Simulation summary

| Formula | Space group | System | Theory | Remark | Result |
|---|---|---|---|---|---|
| wurtzite OZn | P63mc, No. 186 | Ir_{Zn} center, charge +2, spin 1/2, about Cs symmetry, nucleus: O with 4 Zn at 1.94 to 1.98 Å, 3.93 Å from the atom with the most spin | r2SCAN on HSE06 geometries | sensitive to the k-mesh; rough, as it's sensitive to the k-mesh; in a test radical the isotropic part was over 25% off the all-electron value | ¹⁷O A_iso -6.30 MHz; anisotropic ¹⁷O hyperfine coupling constant b (A∥ = a + 2b) -1.45 MHz |
| the transition state of the gas-phase ligand exchange Ir(Me-amd)(CO)2 + Si2H6 → IrH(CO)2 + CH3NC(CH3)N(CH3)SiH2SiH3 | - | singlet path, step 2 of 2; Me-amd: N,N'-dimethylacetamidinate | ωB97X-D3(BJ) | - | length of the Ir–N bond that is cleaved in the reaction 2.09 Å; Mayer bond order for the iridium–nitrogen bond that undergoes cleavage in the reaction 0.52; length of the Si–H bond that is cleaved in the reaction 2.05 Å; Mayer bond order for the silicon–hydrogen bond that undergoes cleavage in the reaction 0.22; distance between the Ir and H atoms that become bonded in the reaction 1.65 Å; Mayer bond order (MBO) of the Ir–H bond created during the reaction 0.65 |
| 6-layer WS2 with AbA BcB CaC AbA CaC BcB stacking | - | registry given bottom first, anions in caps | optB86b-vdW | not checked against measurements | out-of-plane distance between the interfacial atomic planes of layers 1 and 2 from the bottom 3.067 Å; out-of-plane distance between the interfacial atomic planes of layers 2 and 3 from the bottom 3.066 Å; out-of-plane distance between the interfacial atomic planes of layers 3 and 4 from the bottom 3.065 Å; out-of-plane distance between the interfacial atomic planes of layers 4 and 5 from the bottom 3.065 Å; out-of-plane distance between the interfacial atomic planes of layers 5 and 6 from the bottom 3.067 Å |
| extra Sc atom in fluorosilicate glass (SiOF) with 7% F | - | charge state +2, ground-state site in each structural model, averaged over models | r²SCAN | the glass is a bond-switching model | QB(Sc) 1.69 e; net spin moment 1 Bohr magnetons |
| low-density amorphous SiO2 network | - | reaction Si-O + NH3 → Si-NH2 + H-O of one molecule with one Si-O bond, in the final state of the reaction at Si in 4-fold O coordination, cleaving a typical 1.63 Å bond to O that linked 2 Si at an angle of 127° | r2SCAN+rVV10 | the glass is a bond-switching model | Bader charge on the attacked Si atom 3.22 e; net Bader charge on the departing O -1.51 e; partial charge (Bader) on the molecule's N -1.59 e; Bader charge q(H) of the transferred atom 0.66 e |
| Zn at the coincidence interface of Rh(111) with Al-terminated α-Al2O3(0001) | - | one solute atom per 0.75 nm², matched at 3:1 surface cells, rotated by 30°, Al2O3 strained by -2.2% and -2.2% | GGA-PBEsol | not checked against measurements; an idealized interface, with no sites tried inside the Al2O3; the cell's two interfaces act on each other across the thin layer | minimum segregation energy over all sites, relative to a substitutional site in bulk Rh (negative if bound) -0.25 eV |
| reaction MoH2Cp2* → MoH2(Cp)* + (Cp)* on Mo(111) | - | - | harmonic transition-state theory on r2SCAN+rVV10//rev-vdW-DF2 | the same calculation in rev-vdW-DF2 missed its lab check on barriers; the barrier may be far too high, as the path may not begin at the reactant's lowest pose; it probably has a faster way to split; no saddle, as the path falls straight to the products | log10(k_rev/s⁻¹) at 300 °C, per site at unit coverages -2.9; log10 of the reaction probability per incident gas molecule at 300 °C 0.0 |
| gaseous As(NH2)(OtBu) | - | name: amido(tert-butoxo)arsenic | ωB97M-V//ωB97X-D3(BJ) | not checked against measurements | adiabatic electron affinity 0.85 eV |
| adsorbed atomic H on Si-terminated, (112)-oriented tetragonal MoSi2 predosed with O to a coverage of 7.3 × 10¹⁴ atoms/cm² | - | in-plane cell area 1.24 nm² | RPBE//rev-vdW-DF2 | the same calculation in rev-vdW-DF2 missed its lab check on clean surfaces; the surface itself rearranges; the layer rearranges into a lower form than its reference; may include a further rebuilding of the surface | reaction energy of formation from gaseous H2 0.23 eV; ΔΔE_ads vs. clean surface (positive = weaker binding) 0.70 eV |
| amorphous 5:1:3 indium-gallium-zinc oxide | - | O atom (of a hydroxyl; neighbours Zn at 2.04 Å (which has 4 O), Zn at 2.04 Å (4 O), In at 2.26 Å (6 O); H at 0.978 Å; 0.98 Å from the defect) at interstitial H (charge -1; as a hydroxyl; nearest metals Zn at 2.6 Å, In at 2.6 Å, Ga at 2.6 Å, Zn at 2.6 Å and Ga at 2.7 Å) | r²SCAN | not checked against measurements; a learned potential made the glass; it may ionize in a larger cell; metals trap two of the electrons, and in HSE06 such forms are almost never as stable as charge +1; includes a lasting rearrangement of the glass; without the cell's charged background, about 0.2 eV higher per unit of positive charge; with the core hole its sign may differ | O 1s BE shift (initial state only) vs. mean O BE of the defect-free film 0.47 eV; O 1s binding energy shift without final-state effects, relative to the same atom in the absence of the defect 0.23 eV |
| amorphous 1:2:1 indium-gallium-zinc oxide | - | Ga atom (neighbours O at 1.90, 1.92, 2.06 and 2.12 Å; H at 1.60 Å; nearest metal Zn at 2.86 Å; 1.6 Å from the defect) at interstitial H (charge -1; as H on metal; nearest metals Ga at 1.6 Å, In at 2.1 Å, Zn at 2.9 Å, Zn at 3.4 Å and Zn at 3.4 Å) | HSE06 on r2SCAN geometries | such values missed their lab check; a learned potential made the glass; usually not the lowest form at this charge; includes a lasting rearrangement of the glass | ⁷¹Ga quadrupole coupling constant (C_Q) 22.5 MHz; quadrupole asymmetry parameter η 0.82 |
| AlFI2 adsorbed on Al-terminated NiAl(100) | - | - | detailed balance with unit sticking on rev-vdW-DF2 | this method missed its lab check on binding energies | log10 k_des (s⁻¹) at 200 °C -14.0; log10 k_des (s⁻¹) at 300 °C -8.7; log10 k_des (s⁻¹) at 400 °C -4.9 |
| (010)-oriented β-Ga2O3 with a hydroxylated surface, 5.8 terminal and 5.8 bridge-bonded OH per nm² | - | reaction O-H* + O-ZnEt* → (O)2Zn* + C2H6 (later ligand exchange; following O-H* + ZnEt2 → O-ZnEt* + C2H6; the grafted Zn is bonded to one O and two OH of the surface), A = 1.37 nm² per surface cell | ωB97M-V//r2SCAN+rVV10 | not checked against measurements | reaction energy ΔEr to the isolated products 0.02 eV; reaction energy with products still adsorbed -0.37 eV; desorption energy of the gaseous product 0.39 eV |
| H2O2* → 2 OH* on Rh(111) with 1.9 EtCp/nm² preadsorbed | - | in-plane cell area 1.57 nm² | harmonic transition-state theory on rev-vdW-DF2 | this method missed its lab check on clean surfaces' barriers; any barrier to entering the layer is left out | log10 of the probability of reaction per impinging gas molecule at 300 °C, provided the layer does not block it 0.0 |
| a 4-atom Sn cluster on monolayer MoSe2 | - | lowest form found, unreacted with the surface | HSE06+D3(BJ)//r2SCAN+rVV10 | the same calculation in r2SCAN+rVV10 missed its lab check; a much lower form may have been missed; the heaped form may be barely stable, or a saddle; the flat form isn't level | average adatom–adatom binding energy per atom of the cluster, isolated-adatom reference (positive = attractive) 1.35 eV; binding energy per atom relative to free atoms (positive = bound) 2.68 eV; energy cost of dividing into two surface-bound clusters with 2 and 2 atoms 2.15 eV |
| pristine (001) facet of monoclinic-phase ZrO2 | - | ordered monolayer of the phosphonic acid C4H11O3P (R-PO(OH)2 → RPO3H* + H*, R = butyl, H* on a surface anion) | BEEF-vdW on rev-vdW-DF2 geometries | this kind of calculation missed its lab check; at one density or more, protons moved, so the layer isn't quite the equation's product; at one density or more, includes a rearrangement of the surface | most favorable packing density by energy per molecule (2.48 or 3.73) 2.48 molecules/nm² |
| TiAl3 | I4/mmm | Br trapped at a vacancy of Ti, Br next to 3 Ti and 9 Al, one Al atom moved from its own site to a site of Ti, including the vacancy's formation, Br taken from Br2 gas, removed Ti referred to the pure element | r²SCAN | not checked against measurements | solution energy without ZPE correction 3.84 eV; dissolution energy including zero-point vibrational energy 3.86 eV |
| tetragonal GeO2 | - | As_{Ge} center, charge 0, spin 1/2, about D2h symmetry, nucleus: Ge with 6 O at 1.87 to 1.92 Å, 2.9 Å from the atom with the most spin, mean of 2 alike | DD-PBE0 on HSE06 geometries | this charge is never the stable one; the isotropic part lacks core polarization | isotropic ⁷³Ge hyperfine constant -18.7 MHz; ⁷³Ge axial hyperfine parameter b (defined by A∥ = a + 2b) 0.03 MHz |
| sinoite (N2OSi2) | - | N_{O}-H_{i}, charge-state-specific ground-state geometry | HSE | the pair may not be bound; not checked against measurements | E(2-/0) - E_VBM 5.49 eV; pressure coefficient of ε(0/-2) − EV 31 meV/GPa; ∂(E_CBM − ε(0/-2))/∂P 27 meV/GPa |
| AlP (F-43m) with Se on 6.25% of the P sites (1.5×10²¹ cm⁻³) | - | periodic array of neutral dopants, at the undoped r2SCAN lattice, site symmetry -43m | r²SCAN | not checked against measurements | mean nearest-neighbour distance of selenium 2.525 Å; Se off-center displacement 0.00 Å; average first-shell distance around the replaced atom in the undoped lattice 2.372 Å |
| gas-phase reaction Al(NH2)Cl2 + NH3 → Al(NH2)2Cl + HCl | - | - | collision-limit rate theory on PBE0-D3(BJ)//ωB97X-D3(BJ) | the same calculation in ωB97M-V missed its lab check on rates; no saddle was found, and the real rate may be far lower; the pair may be trapped as a complex | log10 k∞ at 100 °C (upper limit, k∞ in cm³ molecule⁻¹ s⁻¹) -18.9; log10 k∞ at 200 °C (upper limit, k∞ in cm³ molecule⁻¹ s⁻¹) -16.8; log10 k∞ at 300 °C (upper limit, k∞ in cm³ molecule⁻¹ s⁻¹) -15.4; log10 k∞ at 400 °C (upper limit, k∞ in cm³ molecule⁻¹ s⁻¹) -14.4 |
| layered hexagonal (held flat) AlN with Mg on 25% of the cation sites and Hf on 25% of the cation sites, with the dopants confined to every second basal plane | - | Al24Mg12Hf12N48 supercell, zero stress | DFT-LDA | not checked against measurements | a-axis lattice constant 3.467 Å; lattice constant c 4.308 Å |
| gaseous [CuBr]2 | - | name: copper monobromide dimer | G0W0@ωB97X-D3(BJ)//ωB97X-D3(BJ) | not checked against measurements | binding energy of occupied level 13, counted from the highest, with levels of like energy grouped 12.9 eV; binding energy of occupied level 14, counted from the highest, with levels of like energy grouped 23.5 eV |
| adsorbate-free Ru(0001) | - | band of the antisymmetric C-H stretch of CH3 bonded to C (2 modes per cell) at the reacting site before the step Et* → CH2=CH2* + H* (earlier: Et is adsorbed alone), in-plane cell area of 1.0 nm² | r2SCAN+rVV10 | - | mean length of the bonds involved in the stretch 1.093 Å; longitudinal interatomic force constant (Cartesian IFC) of the bond 29.9 eV/Å² |